GaCoY4 [C2/c] by r2SCAN meta-GGA → 46 component of the elastic stiffness tensor in Voigt notation 0.6 GPa
EuBaLiO3 [Cmcm] by r2SCAN meta-GGA → nearest-neighbour Li–O distance 1.89 Å, nearest-neighbour Eu–O distance 2.34 Å, nearest-neighbour Ba–O distance 2.77 Å
ZrTi2PdN [P4/mmm] by r2SCAN meta-GGA → spectral reflectance R(λ) at 450 nm 52 %, spectral reflectance R(λ) at 550 nm 49 %, spectral reflectance R(λ) at 633 nm 48 %, spectral reflectance R(λ) at 650 nm 49 %
MgPdPt2 [P4/mmm] by r2SCAN meta-GGA → 11 component of the elastic stiffness tensor in Voigt notation 242 GPa, 12 component of the elastic stiffness tensor in Voigt notation 167 GPa, 13 component of the elastic stiffness tensor in Voigt notation 150 GPa, 33 component of the elastic stiffness tensor in Voigt notation 230 GPa, 44 component of the elastic stiffness tensor in Voigt notation 80.4 GPa, 66 component of the elastic stiffness tensor in Voigt notation 101 GPa
PuPa2Rb2Se6 [C2/m] by r2SCAN+rVV10 → occupation n_5f per Pu atom 5.6, occupied Pu 5f band centre relative to EF -0.76 eV, occupation n_4p per Se atom 4.6, occupied Se 4p band centre relative to EF -3.66 eV
AgBSe2 [C2/m] by HSE06 hybrid DFT → calculated bandgap 1.65 eV
PtZnIn4 [P4/mmm] by r2SCAN meta-GGA → heat of formation -0.32 eV atom⁻¹
Co3Ti2Zr [P4/mmm] by r2SCAN meta-GGA → ⟨ε2^inter⟩ (800–2500 nm) 24
SrRh2IrGa4 [R-3m] by r2SCAN meta-GGA → ε1 at 633 nm 2.4, imaginary part of the dielectric function at 633 nm 18
YPSe2S2 [P-1] by r2SCAN + SOC → VB spin splitting 0.00 meV, valence-band spin-splitting strength αv 0.00 eV Å, CB spin splitting 0.00 meV, conduction-band spin-splitting coefficient α 0.00 eV Å
Ca8Sb5P [I-4], 121Sb Mössbauer spectroscopy by r2SCAN+rVV10 → mean isomer shift δ with respect to InSb 0.96 mm/s
Ti2Te3 [R-3c] by HSE06 hybrid DFT → calculated bandgap 0.00 eV